Calculated properties

## NiAs-type PtSn (P63/mmc), Ir substituting for Pt, 1 in 16
OFR2 results
remark: doubtful
density of states N(E) averaged over approximately E<sub>F</sub> ± 0.4 eV: 0.345 states/eV per atom

## Zr<sub>8</sub>Cu<sub>2</sub>GaPd (No. 89)
AM05 results
density of states N(E) averaged over approximately E<sub>F</sub> ± 0.4 eV: 1.257 states/eV per atom